[r²SCAN+rVV10] ordered BaTe0.75S0.25 (space group Pmmm): E_form = -2.2 eV atom⁻¹
[DFT (r2SCAN)] rubidium hydrogen sulfate (RbHSO4) (space group Pc): E_form = -1.7 eV atom⁻¹ [experiment: RbHSO4 (P21/c): formation enthalpy -1145 kJ/mol, or -1.695 eV/atom (298 K)]
[DFT (r2SCAN)] Pt4PdSr (space group P-6m2): E_form = -0.6 eV atom⁻¹
[r²SCAN+rVV10] C7H6FNO4 (space group C2/c): E_form = -0.6 eV atom⁻¹
[DFT (r2SCAN)] RhSrAsF (space group P4/nmm): E_form = -2.2 eV atom⁻¹
[DFT (r2SCAN)] PtLa4S7 (space group C2/m): E_form = -2.1 eV atom⁻¹
[DFT (r2SCAN)] Ga2Zn3Sr (space group C2/m): E_form = -0.3 eV atom⁻¹
[DFT (r2SCAN)] PtSr2GeN (space group P21/m): E_form = -0.8 eV atom⁻¹